DFT results

Formula; Symmetry; System; Theory; Result
monoclinic ScYGeO5 (100); C2/c; top layer O, then O and YScGeO, from the bulk band edges; hybrid DFT (HSE06); electron affinity χ 2.44 eV
V4C3; Cmmm; (010) surface, ending in V2C2 over V2C and, on the other side, ending in V2C over V2C2; DFT (r2SCAN); "γ_avg 2.23 J/m^2; azimuthally averaged mean surface stress (tensile > 0) 3.5 N/m"